Computed values

We ran r2SCAN on Br3 La1 O3 Y2 in Pmmn, #59 and found that its computed bandgap is 4.64 eV.